HSE06 hybrid DFT predicts that N-decorated O vacancy near the interface of amorphous Al2O3 on amorphous In3GaZn2O8 (0.6 Å deep in a-In3GaZn2O8, measured from interface 2) (remark: one site in one model; this method missed its lab check) has a Fermi contact coupling of 14N at the atom carrying the most spin, charge state 0 of 28.8 MHz.
HSE06 hybrid DFT gives an O vacancy with added NH near the interface of amorphous HfO2 on amorphous InGa3Zn2O8 (0.2 Å into the amorphous HfO2 from interface 1) (remark: one site in one model; this method missed its lab check) a Fermi contact coupling of 14N at the atom carrying the most spin, charge state +1 of 28.5 MHz.
HSE06 hybrid DFT predicts that an O vacancy with added N near the interface of amorphous Al2O3 on amorphous InGaZn4O7 (6.4 Å into the amorphous InGaZn4O7 from interface 1) (remark: one site in one model; this method missed its lab check) has a Fermi contact coupling of 14N at the atom carrying the most spin, charge state +2 of 38.5 MHz.
HSE06 hybrid DFT gives an N dangling bond (backed by three Ga) near the interface of Al2SiO5 on GaN(0001) (1.2 Å into the GaN from interface 2, the N face, (000-1), of GaN against Al2SiO5) (remark: one site in one model; this method missed its lab check) a Fermi contact coupling of 14N at the atom carrying the most spin, charge state 0 of 36.0 MHz.
HSE06 hybrid DFT predicts that an O vacancy with 2 N in place of 2 O beside it near the interface of amorphous Al2O3 on amorphous InGaZnO4 (5.1 Å into the amorphous Al2O3 from interface 1) (remark: one site in one model; the defect moves or rebonds away from this site; this method missed its lab check) has a Fermi contact coupling of 14N at the atom carrying the most spin, charge state +1 of 25.6 MHz.
HSE06 hybrid DFT predicts that a Ga vacancy near the interface of Al2O3 on GaN(0001) (6.1 Å into the GaN from interface 1, the Ga face, (0001), of GaN against Al2O3, at a site bonded to 4 N) (remark: one site in one model; the defect moves or rebonds away from this site; this method missed its lab check) has a Fermi contact coupling of 14N at the atom carrying the most spin, charge state +4 of 62.3 MHz.
HSE06 hybrid DFT predicts that N-decorated O vacancy near the interface of amorphous HfO2 on amorphous In2O3 (1.0 Å deep in a-HfO2, measured from interface 1) (remark: one site in one model; this method missed its lab check) has a Fermi contact coupling of 14N at the atom carrying the most spin, charge state +2 of 26.3 MHz.
HSE06 hybrid DFT gives an O vacancy with added NH near the interface of amorphous SiO2 on amorphous InGaZnO4 (model 2) (1.3 Å into the amorphous InGaZnO4 from interface 2) (remark: one site in one model; this method missed its lab check) a Fermi contact coupling of 14N at the atom carrying the most spin, charge state +3 of 36.6 MHz.
HSE06 hybrid DFT gives the near-interfacial N-on-O defect (H added) in Al2O3 (amorphous) on In2O3(001) (bixbyite) (2.5 Å from interface 1, on the bixbyite In2O3 side) (remark: one site in one model; the passivant doesn't stay bonded at the defect; its depth differs with its charge; this method missed its lab check) a Fermi contact coupling of 14N at the atom carrying the most spin, charge state +1 of 24.5 MHz.
HSE06 hybrid DFT predicts that an O vacancy with 2 N in place of 2 O beside it near the interface of amorphous HfO2 on amorphous In3GaZn2O8 (0.1 Å deep in a-HfO2, measured from interface 1) (remark: one site in one model; the defect moves or rebonds away from this site; this method missed its lab check) has a Fermi contact coupling of 14N at the atom carrying the most spin, charge state +1 of 20.8 MHz.
HSE06 hybrid DFT predicts that V_O+NH near the interface of amorphous HfO2 on amorphous InGaZn4O7 (0.6 Å deep in a-InGaZn4O7, measured from interface 1) (remark: one site in one model; the passivant doesn't stay bonded at the defect; this method missed its lab check) has a Fermi contact coupling of 14N at the atom carrying the most spin, charge state +3 of 34.9 MHz.